First-principles data

Formula  Symmetry  Case  Functional  Remark  Result
amorphous In-Ga mixed oxide with a molar In-to-Ga ratio of 1:5  -  O atom (bonded to 3 Ga at 1.89 to 1.95 Å), undefected host, quenched structure no. 5  LAK on r²SCAN geometries  such values missed their lab check; a learned potential made the glass  ¹⁷O C_Q 6.02 MHz
zinc-blende ZnS  F-43m  Ag on Zn's site next to interstitial H, in its lowest form at each charge  DD-r²SCAN  not checked against measurements  (1+/0) CTL above the VBM 0.26 eV; d(E_T − E_V)/dp, +1/0 level -11 meV/GPa; pressure coefficient of E_C − ε(+1/0) 73 meV/GPa
m-ZrO2  -  Ga dopant on a Zr site, 0 charge state, S = 1/2, symmetry close to C1  DD-PBE0 on HSE06 geometries  a lower, rearranged state exists  combined contribution of all gallium atoms to the net spin magnetisation -0.01 electrons; combined contribution of all oxygen atoms to the net spin magnetisation 1.03 electrons; combined contribution of all zirconium atoms to the net spin magnetisation -0.03 electrons
amorphous indium gallium zinc oxide with an atomic ratio of In:Ga:Zn = 4:1:1  -  O atom (bonded to 3 In and 1 Ga; 3.18 Å from the defect) at an O vacancy with one H 3.2 Å away (charge -1; as H on metal; the missing O was bonded to 2 In, 1 Ga and 1 Zn; the metals nearest to the vacant site are Ga at 1.5 Å, In at 1.9 Å, In at 2.1 Å, Ga at 3.7 Å and In at 3.8 Å)  r2SCAN  such values missed their lab check; a learned potential made the glass; it may ionize in a larger cell; metals trap two of the electrons, and in HSE06 such forms are almost never as stable as charge +1; includes a lasting rearrangement of the glass  ¹⁷O C_Q 2.46 MHz; EFG asymmetry parameter η 0.86
one S atom on isolated graphene with one C6 ring removed and the dangling bonds of its 6 rim carbons each saturated by one H  -  -  r²SCAN+rVV10  a trap on the path costs more to leave  ZPE correction to the sheet-crossing activation energy from the adsorbed state -0.01 eV
substrate-free cubic CeO2 film (Fm-3m fluorite phase, (111) orientation, 6 cation layers)  -  1×2 cell, bare, 2 Gd on Ce sites and 1 O vacancy per 102 Å² cell, dopants in the middle layers  r²SCAN+rVV10  not checked against measurements  dopant-induced mean bond-vector change of cation layer 1 (counted from each surface and averaged over both faces) 0.01 angstrom; dopant-induced mean bond-vector change of cation layer 2 (counted from each surface and averaged over both faces) 0.06 angstrom; dopant-induced mean bond-vector change of cation layer 3 (counted from each surface and averaged over both faces) 0.13 angstrom
3C-SiC  F-43m  Co dopant on a Si site, spin-polarized, total moment 3 μB at charge state 0 and 4 μB at charge state -1, not the lowest-energy structure but a metastable one at charge state 0  HISS  the spin is unsure; from an extrapolated curve; such barriers missed their lab check, and real ones can be far lower  classical thermal barrier for hole capture from the 1D configuration-coordinate model, starting charge state -1 0.63 eV
dissociation of SiH3N(C(CH3)(NCH(CH3)2))(CH(CH3)2)* into SiH2N(C(CH3)(NCH(CH3)2))(CH(CH3)2)* and H* on the Si-terminated NiSi2(111) surface  -  -  optB88-vdW//rev-vdW-DF2  the same calculation in rev-vdW-DF2 missed its lab check; a lower, chelated state may have been missed  activation energy from the adsorbed reactant 0.84 eV
hydroxylated α-Al2O3(0001) surface with 15.3 bridging OH groups per nm²  -  C atom (in C8H17Cu2N2; bonded to 3 H and C; C-C 1.53 Å; one of 4 alike) of the adsorbed product of the step O-H* + [Cu(iPr-amd)]2 → O-Cu2(iPr-amd)* + HiPr-amd (iPr-amd = N,N'-diisopropylacetamidinato), at a coverage of 0.73/nm²  r²SCAN ΔSCF on r²SCAN+rVV10 geometries  its lab check passed, but had no case like this; the product may have lower forms  BE(C 1s) relative to E_vac of the surface prior to adsorption (single-line experimental calibration) 289.27 eV
amorphous indium gallium zinc oxide with an atomic ratio of In:Ga:Zn = 2:1:3  -  Zn atom (bonded to 5 O; to 4 O without the defect; 4.00 Å from the defect) at an O vacancy (charge 0; the missing O was bonded to 1 Ga and 3 Zn; nearest metals Ga at 1.6 Å, Zn at 1.7 Å, Zn at 1.9 Å, Zn at 2.4 Å and Zn at 3.4 Å)  LAK on r²SCAN geometries  such values missed their lab check; a learned potential made the glass; the sign means little, as η is near 1  ⁶⁷Zn quadrupolar coupling constant C_Q -8.9 MHz
monoclinic Ga2O3  -  Ir dopant on a Ga site, lowest-energy configuration for each charge state  r2SCAN  not checked against measurements  V_rel (q = 0) 4.0 Å³; slope of the defect formation energy versus biaxial strain in the (001) plane (tensile positive) for charge state 0 -79 meV/%; strain derivative of the defect formation energy under uniaxial tension along [100], charge state 0 -12 meV/%
tetragonal SrTiO3  I4/mcm  Sr vacancy, net spin moment: 1 μB for charge -1, 0 μB for charge -2  DD-r²SCAN  one charge is never the lowest (negative U); depends on the cell's size; the host itself traps this carrier about as well; may include a distortion of the host itself  (1-/2-) CTL above the VBM 0.54 eV; (1-/2-) CTL below the CBM 3.21 eV
gaseous ReO(OH)  -  name: hydroxooxorhenium  binary-encounter-Bethe (BEB) theory on G0W0 levels//ωB97X-D3(BJ)  not checked against measurements  electron-impact total ionization cross section (TICS) at 8 eV 0.00888 Å²; electron-impact total ionization cross section (TICS) at 10 eV 0.333 Å²; electron-impact total ionization cross section (TICS) at 12 eV 0.928 Å²; electron-impact total ionization cross section (TICS) at 15 eV 2.01 Å²; electron-impact total ionization cross section (TICS) at 20 eV 4.01 Å²; electron-impact total ionization cross section (TICS) at 30 eV 6.61 Å²
2H-WSe2:Ru (P63/mmc, [Ru] = 6.7×10²⁰ cm⁻³, 4.17% of W sites)  -  bulk, neutral dopants in a periodic supercell, pristine r2SCAN+rVV10 lattice constants, C2v site symmetry, SOC neglected  r²SCAN on r²SCAN+rVV10 geometries  not checked against measurements; another form is close in energy, and other methods may prefer it  doping-induced shift of the fourth-lowest level in the CB-edge splitting 0.070 eV; spectral weight fraction of the fourth-lowest component of the split conduction band edge 12 %; shift on doping of the fifth-lowest level into which the conduction band edge splits 0.307 eV; spectral weight of the fifth-lowest level into which the conduction band edge splits 11 %
reaction Al(CH3CH(CH2)CH3)(Cp)* → Al(Cp)* + CH3CH(CH2)CH3* on Al/Cu-terminated θ-CuAl2(101)  -  -  harmonic transition-state theory on optB88-vdW//rev-vdW-DF2  the same calculation in rev-vdW-DF2 missed its lab check on barriers  log10 k_f(200 °C) in s⁻¹ 5.4; log10 k_f(300 °C) in s⁻¹ 6.7; log10 k_f(400 °C) in s⁻¹ 7.5; base-10 logarithm of the per-site reverse rate constant in s⁻¹ at 300 °C and unit coverages 5.3
amorphous Ga-Zn mixed oxide with a molar Ga-to-Zn ratio of 5:1  -  Zn atom (bonded to 4 O; 3.48 Å from the defect) at interstitial H (charge +1; as a hydroxyl; nearest metals Ga at 2.4 Å, Ga at 2.4 Å, Ga at 2.8 Å, Ga at 3.0 Å and Ga at 3.1 Å)  r2SCAN  such values missed their lab check; a learned potential made the glass  ⁶⁷Zn quadrupolar coupling constant C_Q 35.7 MHz; EFG asymmetry parameter η 0.23
the reaction Si2Cl6* → SiCl2SiCl3* + Cl* on Si-terminated Mo3Si(110) precovered with 5.9 Br per nm²  -  1.35 nm² cell  harmonic transition-state theory on r²SCAN+rVV10//rev-vdW-DF2  the same calculation in rev-vdW-DF2 missed its lab check on clean surfaces' barriers; DFT didn't follow the whole path; may be too fast, as any rise to the separated fragments isn't counted  log10 k_f(200 °C) in s⁻¹ -2.3; log10 k_f(300 °C) in s⁻¹ 0.2; log10 k_f(400 °C) in s⁻¹ 2.0; common logarithm of the reaction probability per surface collision from the gas phase at 300 °C, layer blocking not included -13.2
amorphous organosilicate dielectric (SiCOH) containing one -CH3 group per silicon atom (simulated as Si22C22O33H66)  -  one Cl2 molecule, static structure, most stable location in one simulation box, center-to-nearest-atom distance in undisturbed glass: 2.36 Å, shortest contact: Cl···H 2.66 Å  r²SCAN+rVV10  the glass is a bond-switching model; for the intact gas, which may also react with the glass  net Bader charge on the molecule -0.05 e; molecular bond distance d_mol 2.007 angstrom; maximum atomic displacement of the glass 0.92 angstrom; deformation energy of the glass 0.14 eV
amorphous In-Zn mixed oxide with a molar In-to-Zn ratio of 1:2  -  O atom (bonded to 2 In and 2 Zn; 3.59 Å from the defect) at interstitial H (charge -1; as H on metal; nearest metals Zn at 1.7 Å, Zn at 1.7 Å, Zn at 2.6 Å, Zn at 2.7 Å and Zn at 2.9 Å)  LAK on r²SCAN geometries  such values missed their lab check; a learned potential made the glass; usually not the lowest form at this charge; includes a lasting rearrangement of the glass; the sign means little, as η is near 1  ¹⁷O C_Q 1.74 MHz
adsorbate-free W (110) facet  -  C atom (bonded to H and 2 C, and to W of the surface; C-C 1.45 to 1.46 Å, C-surface W 2.19 Å; one of 2 alike) of intact adsorbed pyridine, at a coverage of 0.88/nm²  PBEsol ΔSCF on r²SCAN+rVV10 geometries  not checked against measurements  core-level C 1s binding-energy shift (relative to C bonded to H and 2 C in gaseous pyridine, the lower in binding energy of 2 such, after adding the adsorbate-free surface's work function) -1.80 eV
Si2CN4  Aea2  Pt dopant on a Si site  HSE06  spin-orbit coupling matters here, and is left out; less sure for a partly filled d or f shell; the carriers may be the host's own; a charge may not be stable; the host's gap may be too narrow  (2-/3-) CTL above the VBM 4.64 eV; (2-/3-) CTL below the CBM 1.14 eV; (3-/4-) CTL above the VBM 5.31 eV; (3-/4-) CTL below the CBM 0.47 eV
hydroxylated hexagonal La2O3(0001) surface at a coverage of 10.0 OH nm⁻²  -  C atom (in C9H24HfN3; bonded to 3 H and N; one of 3 alike) of the adsorbed product of the step O-H* + Hf(NEtMe)4 → O-Hf(NEtMe)3* + HNEtMe, at a coverage of 0.83/nm²  HSE06 ΔSCF on r²SCAN+rVV10 geometries  its lab check passed, but had no case like this; one of several forms of this termination; the surface is metastable, as it has a lower form; the product may have lower forms; a little less sure, as it converged slowly  BE(C 1s) relative to E_vac of the surface prior to adsorption (single-line experimental calibration) 289.38 eV
isolated Au adatom on Pt(111) at an A step (square microfacet)  -  -  PBEsol  the same calculation in r2SCAN+rVV10 missed its lab check on metal adatoms  adatom binding energy at the foot of the step, relative to the free atom (negative if bound) -3.948 eV
m-ZrO2 (001) slab in vacuum (P21/c, 6 cation layers)  -  unpassivated slab, 2×1 in-plane supercell, 1 La in place of Zr and 1 H interstitial per 54 Å², dopants in the outermost cation plane  r²SCAN on r²SCAN+rVV10 geometries  the same calculation in r2SCAN+rVV10 missed its lab check  segregation energy relative to the film center (negative if favorable) -2.196 eV per La